{"compound": "YbCuSb", "space_group": "No. 194", "system": "substitutional Zn on the Cu site (Zn_Cu), substituted fraction x = 1/8", "method": "HSE06", "remark": "doubtful", "D(E) averaged from about 0.4 eV below to about 0.4 eV above EF [states/eV per atom]": 0.239}
{"compound": "In2HfCl2Br4", "space_group": "C2/m", "method": "r2SCAN", "hole conductivity effective mass (directional harmonic mean) [m_0]": 0.759}
{"compound": "W2Mo2Co (010) surface", "space_group": "No. 8", "system": "4.7 Å thick", "method": "HISS", "computed band gap Eg [eV]": 0.00}
{"compound": "YGaO3", "space_group": "No. 15", "system": "neutral O vacancy (V_O) (site 1 of 3), supercell size: 40 atoms", "method": "r2SCAN+D3(BJ)", "computed widest gap in the density of states around EF [eV]": 3.077, "computed E_LUMO − E_HOMO [eV]": 3.077}
{"compound": "ordered Si0.5Sn0.5 (001) surface", "space_group": "No. 95", "system": "8.9 Å thick hydrogen-passivated film", "method": "LAK", "computed min. direct gap [eV]": 1.738}
{"compound": "TaNb2ReS8", "space_group": "Imm2", "system": "P substituting for S (site 3 of 4), 1 in 16", "method": "r2SCAN+D3(BJ)", "D(E) averaged from about 0.4 eV below to about 0.4 eV above EF [states/eV per atom]": 0.372}
{"compound": "Nb2Cu3Al (10-10) surface", "space_group": "No. 194", "system": "4.3 Å thick", "method": "r2SCAN", "magnetization M [μ_B/atom]": 0.00}
{"compound": "CuBO2 (110) surface", "space_group": "No. 122", "system": "6.1 Å thick", "method": "r2SCAN", "surface formation energy [J/m2]": 0.50}
{"compound": "ordered Mg0.5Zn0.5O (100) surface", "space_group": "No. 51", "system": "14.8 Å thick", "method": "HSE06", "computed band gap Eg [eV]": 4.01, "measured": "Mg0.5Zn0.5O (alloy): band gap = 4.5 eV (film, metastable solid solution)"}
{"compound": "La3FeAu (010) surface", "space_group": "No. 12", "system": "5.7 Å thick", "method": "r2SCAN+rVV10", "vacuum work function [eV]": 2.67}
{"compound": "CoTe", "space_group": "P4/nmm", "system": "sheet, 1 layer", "method": "r2SCAN", "vacuum work function [eV]": 4.20}
{"compound": "α-FeSi2", "method": "r2SCAN", "cell length a [Å]": 2.680, "unit-cell edge length c [Å]": 5.106, "ρ [g/cm^3]": 5.072, "average nearest-neighbor distance ⟨dNN⟩ [Å]": 2.340, "minimum distance between any two atoms [Å]": 2.336, "measured": "a = 2.684, c = 5.128 Å (tetragonal), density = 4.75 g/cm³ (tetragonal)"}
{"compound": "Y8Zn2In", "space_group": "C2/m", "method": "PBEsol", "remark": "without LO-TO splitting", "highest Γ-point phonon frequency [cm⁻¹]": 195}
{"compound": "wurtzite AlN", "system": "substitutional Ag on the Al site (Ag_Al), substituted fraction x = 1/36", "method": "r2SCAN", "cell length a [Å]": 3.119, "unit-cell edge length c [Å]": 4.998, "average distance from the dopant site to its 4 nearest neighbors [Å]": 2.151, "ΔV/V (per-atom volumes) [%]": 1.188}
{"compound": "D019 Fe3Ga", "system": "substitutional Ni on the Fe site (Ni_Fe), substituted fraction x = 1/18", "method": "HSE06", "remark": "doubtful: it includes the strain energy of another functional's geometry", "ΔE_sub [eV]": -0.40}
{"compound": "BaWN3", "space_group": "C2/m", "system": "(010) surface, 7.7 Å film", "method": "HSE06", "surface formation energy [J/m2]": 0.66}
{"compound": "ordered HgSe0.2Te0.8 (100) surface", "space_group": "No. 82", "system": "5.1 Å thick", "method": "PBEsol", "electron affinity χ [eV]": 3.67}
{"compound": "HfBC", "space_group": "P-6m2", "method": "HSE06", "D(E) averaged from about 0.4 eV below to about 0.4 eV above EF [states/eV per atom]": 0.272}
{"compound": "TaCo2Al", "space_group": "No. 225", "system": "substitutional Zn on the Co site (Zn_Co), substituted fraction x = 1/16", "method": "PET-OMat-S (machine-learned potential)", "ΔE_sub [eV]": 1.53}
{"compound": "Fe3Pd2", "space_group": "No. 123", "method": "r2SCAN", "cell length a [Å]": 2.741, "unit-cell edge length c [Å]": 17.79}
{"compound": "Mg2ZnO3", "space_group": "Cmc21", "system": "(110) surface, 9.8 Å film", "method": "revTPSS", "remark": "doubtful: it includes the strain energy of another functional's geometry", "surface formation energy [J/m2]": 1.24}
{"compound": "Mg2NiSi (10-10) surface", "space_group": "No. 194", "system": "3.5 Å thick", "method": "r2SCAN+rVV10", "vacuum work function [eV]": 2.74}
{"compound": "Sc5RuAl4 (110) surface", "space_group": "No. 123", "system": "7.0 Å thick", "method": "LDA", "remark": "doubtful: it includes the strain energy of another functional's geometry", "surface formation energy [J/m2]": 1.80}
{"compound": "TaSi2", "space_group": "P3212", "system": "Ti substituting for Si, 1 in 18", "method": "HSE06", "D(E) averaged from about 0.4 eV below to about 0.4 eV above EF [states/eV per atom]": 0.254}
{"compound": "Al2B3N5", "space_group": "No. 44", "system": "substitutional Ga on the B site (Ga_B) (site 2 of 2), substituted fraction x = 1/15", "method": "HSE06", "remark": "doubtful: it includes the strain energy of another functional's geometry", "ΔE_sub [eV]": 1.65}
{"compound": "Zr5In", "space_group": "No. 189", "system": "substitutional Hf on the Zr site (Hf_Zr) (next to 2 In and 10 Zr), substituted fraction x = 1/30", "method": "PBEsol", "ΔE_sub [eV]": 0.06}
{"compound": "θ-Al2Cu", "space_group": "I4/mcm", "system": "Li substituting for Al, 25% Li", "method": "PBEsol", "D(E) averaged from about 0.4 eV below to about 0.4 eV above EF [states/eV per atom]": 0.293}
{"compound": "ScAlTa2O8 (100) surface", "space_group": "No. 65", "system": "9.7 Å thick", "method": "HSE06", "electron affinity χ [eV]": 5.51}
{"compound": "NaIBr2 (11-20) surface", "space_group": "No. 194", "system": "6.9 Å thick", "method": "HSE06", "average nearest-neighbor distance ⟨dNN⟩ [Å]": 2.757, "slab thickness d between the centres of the outermost atoms [Å]": 4.745, "minimum distance between any two atoms [Å]": 2.690}
{"compound": "TiTa2Ru6Al3", "space_group": "No. 164", "method": "PET-OMat-S (machine-learned potential)", "isotropic shear modulus μ (Hill approximation) [GPa]": 107.4, "polycrystalline Young's modulus (Hill) [GPa]": 277.5, "second-order elastic constant C11 [GPa]": 364.8, "second-order elastic constant C12 [GPa]": 150.2, "second-order elastic constant C13 [GPa]": 150.4, "second-order elastic constant C33 [GPa]": 365.2}
{"compound": "SrZnSb2", "space_group": "I4/mmm", "method": "PBEsol", "K0 [GPa]": 43}
{"compound": "Mg3Hf3Zr", "space_group": "P63/m", "system": "neutral Mg vacancy, 28-atom cell, from the pure elements", "method": "HSE06", "remark": "doubtful: it includes the strain energy of another functional's geometry", "defect formation energy [eV]": 1.85}